First-principles data

monoclinic hafnium oxide, S at the O position paired with Sr at the Hf position, charge +4, at a 3-fold site of O, C1 symmetry, local vibrational mode: the highest of 3, mainly a stretch of O-S / r2SCAN meta-GGA (remark: its lab check passed, but had no case like this) / harmonic frequency ω: 944 cm-1 / vibrational frequency in the harmonic approximation with the defect's sulfur-32 replaced by sulfur-34: 935 cm-1 / ¹⁸O-labelled mode wavenumber in the harmonic approximation (label replacing one ¹⁶O at 1.54 Å from the S of the defect): 913 cm-1
4H-SiC [P63mc], Be on Si's site, on the hexagonal site of Si, net spin 2 μB at charge 0 and 1 μB at charge -1 / HSE06 + one-dimensional multiphonon theory (remark: the spin is unsure; the carrier changes its orbital on the way; from an extrapolated curve; near or past the s-wave limit, so it only shows fast capture; such values missed their lab check badly, and real capture can be far faster) / hole capture cross-section σ_p at 300 K via direct multiphonon emission, defect charge q = -1 before capture: 1.6e-12 cm² / hole capture cross-section σ_p at 150 K via direct multiphonon emission, defect charge q = -1 before capture: 3.2e-12 cm² / hole capture cross-section σ_p at 450 K via direct multiphonon emission, defect charge q = -1 before capture: 1e-12 cm² / hole capture coefficient C_p at 300 K by direct multiphonon capture, initial charge state -1: 1.5e-05 cm³/s / apparent activation energy E_σ for hole capture at charge -1, from the cross-section near 300 K: -0.03 eV
O absorbed interstitially just under the (110) surface of Ta, 1.6 × 10¹⁴ O atoms/cm², most stable position down to a depth of 2.15 Å / rev-vdW-DF2 / max. host atom displacement: 0.59 Å / deformation energy E_def of the host lattice: 1.06 eV
amorphous In-Zn-O with In:Zn = 1:5, Zn atom (bonded to 4 O; 2.94 Å from the defect) at an O vacancy (charge +2; the missing O was bonded to 4 Zn; nearest metals Zn at 1.9 Å, Zn at 2.0 Å, Zn at 2.1 Å, Zn at 2.5 Å and Zn at 2.9 Å) / r2SCAN meta-GGA (remark: not checked against measurements; a learned potential made the glass; without the cell's charged background, about 0.2 eV higher per unit of positive charge; with the core hole its sign may differ) / Zn 1s binding energy shift in the initial-state approximation, relative to the Zn mean in the pristine film: 0.16 eV / initial-state contribution to the Zn 1s binding energy shift, referenced to the same atom with no defect present: 0.14 eV
aqueous oxidation of the Si-B bond of Si(OH)3-BH3⁻ (a cluster model of boron-doped silicon) by H2O2, etchant conc. 1 M, single-step oxidation, 3 added explicit H₂O / ωB97M-V/SMD//B3LYP-D4 (remark: this method missed its lab check) / Gibbs free energy of the reactant complex relative to the separated reactants at 25 °C: 18.4 kJ mol⁻¹ / G(product complex) − G(separated reactants) at 25 °C: -477.5 kJ mol⁻¹
Rh [Fm-3m], Ta on Rh's site next to a vacancy of Rh, in the lowest form on its migration path / r2SCAN meta-GGA (remark: a rival form or path lies close; the same calculation in PBEsol missed its lab check) / relaxation volume: -1.6 Å3
reaction MoH2Cp2* → MoH2(Cp)* + (Cp)* on Mo(110) precovered with 11.4 O per nm², lateral cell area: 1.75 nm² / RPBE//rev-vdW-DF2 (remark: the layer has a lower arrangement that the search missed; the barrier may be far too high, as the path may not begin at the reactant's lowest pose; the clean surface was searched harder than the layer; it binds differently on the clean surface) / E_TS(covered) − E_TS(clean), both relative to the gas phase: 4.90 eV
Al-substituted wurtzite Ga0.75Sc0.25N (33.3% cation-site substitution), no applied stress, one quasirandom Ga20Al16Sc12N48 supercell, single-domain homogeneous reversal by way of the h-BN-type structure / DFT (PBEsol) / switched charge density along c divided by two (P_s): 119.7 μC cm⁻²